DFT results

Sr₂AsCl (R3̄m), (0001) in-plane biaxial strain of +3% by LDA => average volume per atom 29.4 Å3/atom
γ-TiAl (P4/mmm) by EAM (force field) => lowest optical phonon frequency at Γ (imaginary shown as negative) 161.1 cm⁻¹
Fr₂MgH₄ (I4/mmm) by SOGGA => hole conductivity effective mass (directional harmonic mean) 0.768 mₑ, modulus of rigidity (Hill average) 14.65 GPa, isotropic Young's modulus in the Voigt–Reuss–Hill (VRH) scheme 34.42 GPa, single-crystal elastic constant C11 39.76 GPa, single-crystal elastic constant C12 11.61 GPa
CoIr₇ (Fm3̄m) by PET-OMat-S (machine-learned potential) => lowest optical phonon frequency at Γ (imaginary shown as negative) 84.71 cm⁻¹
La₂Zn₂PSbO₂ (P4mm), uniaxial strain ε = +1.5% along [100] by PET-OMAD-S (machine-learned potential) (remark: without LO-TO splitting) => highest optical phonon frequency at Γ 365 cm⁻¹
BaCuSn₃ (I4mm) by MACE-MPA-0 (machine-learned potential) => bulk modulus K 47 GPa
Ba2CuAgCd2S5 (Cm), +2.25% biaxial strain in the (001) plane, other dimensions held by GW (G₀W₀@r2SCAN) => theoretical direct band gap 1.704 eV
Pb₂Te₃ (R3̄m) by rVV10 (remark: without LO-TO splitting) => highest optical phonon frequency at Γ 101 cm⁻¹
Ti₁₀CdIn (C2/m), uniaxial strain ε = -3% along [100] by HSE06 => lowest optical phonon frequency at Γ (imaginary shown as negative) 58.05 cm⁻¹
K2LiSb (F-43m) by optB88-vdW => CBM effective mass 0.14 mₑ
Pb₃SnO₆ (R3̄), [112̄0] axis strained by +2%, remaining dimensions unchanged by MACE-MPA-0+D3(BJ) (machine-learned potential) => E_strained − E_unstrained 3.462 meV atom⁻¹, uniaxial stress (tension positive) 3.712 GPa
Ga2CO (R-3m) by HSE06 => bulk modulus K 185 GPa
Sr₃In₄O₉ (R32) by AM05 (remark: doubtful: it includes the strain energy of another functional's geometry) => formation enthalpy -1.98 eV atom⁻¹
Ga3AlN4 (I-42m), -1.5% uniaxial strain along [001] by r²SCAN => average volume per atom 11.1 Å3/atom
Li3CrMo2O6 (C2/m) by r²SCAN (remark: not the ground state; doubtful) => highest Gamma-point phonon wavenumber of the calculated cell 644.4 cm⁻¹, largest single-site spin moment (m_max) 2.296 Bohr magnetons, energy relative to the composition-weighted average of LiMoO₂ and LiCrO₂ in their R3̄m forms 45.59 meV atom⁻¹
perovskite KTaO₃, sheared by +1.2% between the [110] and [001] axes by r2SCAN0 => theoretical VBM–CBM gap 4.56 eV; vs experiment: KTaO3 (Pm-3m): band gap = 3.5 eV (n-type)